Computed values

MACE-MPA-0 (machine-learned potential) run on AuZn [P6₃/mmc] finished: E_form = -0.16 eV/atom; vs observed: AuZn (Pm-3m): formation enthalpy -46.1 kJ/mol (298 K)
r2SCAN run on SiGe [I212121] finished: E_form = 0.01 eV/atom
r2SCAN+D3(BJ) run on Sb2CO5 [Imm2] (remark: doubtful: it includes the strain energy of another functional's geometry) finished: E_form = -1.23 eV/atom
PET-OMat-S (machine-learned potential) run on SiC [P6₃mc] finished: E_form = -0.26 eV/atom; vs observed: SiC (3C, F-43m): formation enthalpy -62.7 kJ/mol, or -0.325 eV/atom (298 K)
SCAN run on ordered Na₀.₅Li₀.₅Ge [Imm2] (remark: doubtful: it includes the strain energy of another functional's geometry) finished: E_form = 0.06 eV/atom
r2SCAN run on WVO₄ [Pc] (remark: doubtful: it includes the strain energy of another functional's geometry) finished: E_form = -2.36 eV/atom
PBEsol run on ordered ReS₁.₅Se₀.₅ [P3m1] (remark: doubtful: it includes the strain energy of another functional's geometry) finished: E_form = -0.31 eV/atom
PBE+D3(BJ) run on CsRbSnBr6 [F-43m] finished: E_form = -1.49 eV/atom